Within transition-state theory on rev-vdW-DF2//r2SCAN+rVV10, the ligand transfer F* + HBr → Br* + HF, which hands Br to a top Hf atom (originally bonded to 6 F) on a-HfF4 (lateral cell area of 1.39 nm²) (remark: r2SCAN+rVV10 missed its lab check on barriers; one site of one small amorphous model; the products lie above the transition state) is found to have a log10(rate/s⁻¹) per free site, from the gas at 1 Torr and 150 °C of 1.9, a log10(rate/s⁻¹) per free site, from the gas at 1 Torr and 250 °C of 1.9, a log10(rate/s⁻¹) per free site, from the gas at 1 Torr and 350 °C of 2.0, a log10 of the surface reaction rate constant in s⁻¹ at 150 °C, from the adsorbed state of 8.6, a log10 of the surface reaction rate constant in s⁻¹ at 250 °C, from the adsorbed state of 9.4 and a log10 of the surface reaction rate constant in s⁻¹ at 350 °C, from the adsorbed state of 10.0. Within transition-state theory on r2SCAN+rVV10, the ligand transfer O* + COCl2 → O-COCl* + Cl*, which hands Cl to a top Ti atom (originally bonded to 5 O) on bare rutile TiO2(110) (1.15 nm² cell) (remark: not checked against measurements; sensitive to the slab's thickness) is found to have a log10(rate/s⁻¹) per free site, from the gas at 1 Torr and 150 °C of 3.0, a log10(rate/s⁻¹) per free site, from the gas at 1 Torr and 250 °C of 2.5, a log10(rate/s⁻¹) per free site, from the gas at 1 Torr and 350 °C of 2.1, a log10 of the surface reaction rate constant in s⁻¹ at 150 °C, from the adsorbed state of 5.0, a log10 of the surface reaction rate constant in s⁻¹ at 250 °C, from the adsorbed state of 6.3 and a log10 of the surface reaction rate constant in s⁻¹ at 350 °C, from the adsorbed state of 7.2. Within transition-state theory on RPBE//r2SCAN+rVV10, the reaction H2Se(g) → SeH* + H* (dissociative adsorption) at the two atoms of one dimer (bare As and bare As) on clean GaAs(001) with the c(4×4)β reconstruction (central member of a block of dimers, supercell area 1.28 nm²) (remark: r2SCAN+rVV10 missed its lab check on barriers) is found to have a log10(rate/s⁻¹) per free site from the gas at 1 Torr, 400 °C of -6.5, a log10(rate/s⁻¹) per free site from the gas at 1 Torr, 550 °C of -4.8 and a log10(rate/s⁻¹) per free site from the gas at 1 Torr, 700 °C of -3.6. The reaction O-H* + AlMe3 → O-AlMe2* + CH4 (first ligand exchange) on α-quartz SiO2(10-10) with 7.6 vicinal silanols per nm² (1.31 nm² cell) was studied in transition-state theory on HSE06-D3(BJ)//r2SCAN+rVV10 (remark: r2SCAN+rVV10 missed its lab check on barriers), where its log10(rate/s⁻¹) per free site from the gas at 1 Torr, 400 °C equals 4.0, its log10 of the surface reaction rate constant in s⁻¹, starting from the adsorbed state, at 100 °C equals 6.8, its log10 of the surface reaction rate constant in s⁻¹, starting from the adsorbed state, at 200 °C equals 8.0, its log10 of the surface reaction rate constant in s⁻¹, starting from the adsorbed state, at 300 °C equals 8.8 and its log10 of the surface reaction rate constant in s⁻¹, starting from the adsorbed state, at 400 °C equals 9.3. The etch step (*Ge)(*GeH)2GeCl + HCl(g) → (*GeH)2GeCl2 + *GeH (HCl breaking the Ge-Ge back bond) on Ge(110) with a monolayer of H (one on each outermost Ge atom) (periodic slab with a lateral area of 1.36 nm²) was studied in transition-state theory on RPBE//r2SCAN+rVV10 (remark: r2SCAN+rVV10 missed its lab check on barriers), where its log10(r/s⁻¹) for barrier crossing per vacant site from the gas at 1 Torr and 25 °C equals -29.4, its log10(r/s⁻¹) for barrier crossing per vacant site from the gas at 1 Torr and 250 °C equals -15.2 and its log10(r/s⁻¹) for barrier crossing per vacant site from the gas at 1 Torr and 600 °C equals -7.5. Within transition-state theory on rev-vdW-DF2//r2SCAN+rVV10, the ligand transfer F* + SiHCl(CH3)2 → H* + SiFCl(CH3)2, which hands H to a top La atom (originally bonded to 9 F) on (0001) facet of LaF3 (lateral cell area of 1.33 nm²) (remark: r2SCAN+rVV10 missed its lab check on barriers; a higher saddle may lie on the way; a lower path may exist; the barrier may be largely the molecule's release from another site; the products lie above the transition state; the saddle covers only a later part of the step) is found to have a log10(rate/s⁻¹) per free site, from the gas at 1 Torr and 150 °C of -8.3, a log10(rate/s⁻¹) per free site, from the gas at 1 Torr and 250 °C of -6.8, a log10(rate/s⁻¹) per free site, from the gas at 1 Torr and 350 °C of -5.7, a log10 of the surface reaction rate constant in s⁻¹ at 150 °C, from the adsorbed state of -1.0, a log10 of the surface reaction rate constant in s⁻¹ at 250 °C, from the adsorbed state of 1.4 and a log10 of the surface reaction rate constant in s⁻¹ at 350 °C, from the adsorbed state of 3.1. Within transition-state theory on r2SCAN+rVV10, the etch step (*C)2(*CH)CH + CH3(g) → (*C)2(*CH)C• + CH4(g) (CH3• taking H) on diamond(100)-(2×1), with one H on each dimer atom (1.01 nm² cell) (remark: this method missed its lab check on barriers; semilocal DFT tends to lower or remove radicals' barriers) is found to have a log10(r/s⁻¹) for barrier crossing per vacant site from the gas at 1 Torr and 25 °C of -0.9, a log10(r/s⁻¹) for barrier crossing per vacant site from the gas at 1 Torr and 250 °C of 1.1, a log10(r/s⁻¹) for barrier crossing per vacant site from the gas at 1 Torr and 600 °C of 2.3 and a log10 k (k in s⁻¹, reaction from the adsorbed state, 25 °C) of 5.1. The etch step (*Ge)2(*GeH)Si(OH) + HBr(g) → (*Ge)(*GeH)SiBr(OH) + *GeH (HBr breaking the Si-Ge back bond) on Si0.5Ge0.5(100) with Si–OH and Ge–H on every dimer, alternating between the two sides of the row (cleavage of the 2.39 Å bond of the Si initially coordinated by O at 1.66 Å and Ge at 2.39, 2.39 and 2.46 Å, cell area 1.22 nm²) was studied in transition-state theory on r2SCAN+rVV10 (remark: this method missed its lab check on barriers; one random arrangement of the alloy), where its log10(r/s⁻¹) for barrier crossing per vacant site from the gas at 1 Torr and 25 °C equals -3.1, its log10(r/s⁻¹) for barrier crossing per vacant site from the gas at 1 Torr and 250 °C equals -0.9, its log10(r/s⁻¹) for barrier crossing per vacant site from the gas at 1 Torr and 600 °C equals 0.4, its log10 k (k in s⁻¹, reaction from the adsorbed state, 25 °C) equals 0.0, its log10 k (k in s⁻¹, reaction from the adsorbed state, 250 °C) equals 5.4 and its log10 k (k in s⁻¹, reaction from the adsorbed state, 600 °C) equals 8.3.